DFT results

According to ωB97M-V/SMD//B3LYP-D4, Si–Ge bond cleavage in SiH(GeH₃)₂-GeH₃ (a cluster model of SiGe) by HF in aqueous solution (3 additional explicit H₂O, etchant at 1 mol L⁻¹, associative reaction path) (remark: this method missed its lab check; the change with temperature is unreliable; ωB97M-V's barriers for Ge and SiGe are far above those from measured etch rates) has a ΔG‡ at 80 °C (maximum rise in G from the reactants or any prior minimum) of 115.5 kJ/mol and a lg(k/s⁻¹) per bond from Eyring theory at 80 °C and c(etchant) = 1 mol/L of -4.2.